Formula, Space group, System, Functional, Remark, Result
BaHgPb, P63/mmc, -, SevenNet-0 (machine-learned potential), without LO-TO splitting, highest zone-center phonon 97 cm-1
RuRh2In3, I4/mmm, +1.5% biaxial strain in the (001) plane, PET-MAD-S 1.6 (machine-learned potential), -, "energy relative to the unstrained cell 5.715 meV/atom; mean in-plane stress, positive in tension 3.721 GPa"
PbSi5Ge6, C222, -, PBEsol, -, formation energy 0.10 eV/atom
PbSi9C2, P3m1, -, LDA, -, density of states within about 0.4 eV of the Fermi level 0.182 states/eV per atom
ZrTaSnSe6, Cm, -, r2SCAN, -, density of states within about 0.2 eV of the Fermi level 0.238 states/eV per atom
RbAgC2, P42/mmc, -, PBEsol+D3, -, hole mass (harmonic mean over directions) 2.166 m_e
MgIn2SiO6, R-3, on the lattice of MgY2SiO6, PBEsol, -, bulk modulus 153 GPa
AgAu5P, P4/mmm, on the lattice of MgAu5P, PBEsol, -, calculated band gap 0.00 eV
Co3Cu, Pmmn, -, EAM (force field), without LO-TO splitting, highest zone-center phonon 310 cm-1
Pd5Cu4, I4/mmm, -, PBEsol, -, formation energy -0.07 eV/atom
Sr2NiPdSe4, C2/m, -, HSE06, -, calculated smallest direct gap 1.399 eV
HfIr, P4/mmm, -, mBEEF, -, volume 16.6 Å³/atom